Calculated properties

Compound; Space group; Case; Method; Defect formation enthalpy with the Fermi energy at midgap [eV]
Li2Mg2(SO4)3; Pbcn; Vac_Mg, at the allowed chemical potentials that minimize its formation energy; r2SCAN with HSE06 band edges; -0.32